DFT results

compound & system & theory & remark & lower end of the Al–Al bond-length range [Å] & length of the longest aluminum–aluminum bond [Å] & surface–adsorbate Al–Zr bond length [Å] \\
\hline
bare (111)-oriented aluminum surface & surface Al atom (bonded to 9 Al, and to Zr of the adsorbate; 0.2 Å above the adsorbate-free surface's top heavy atom) beside intact adsorbed ZrCp(NMe2)3, 0.91 nm⁻² coverage & r2SCAN+rVV10 & partly dissociated, with a bond stretched by over 18% & 2.81 & 2.90 & 3.13 \\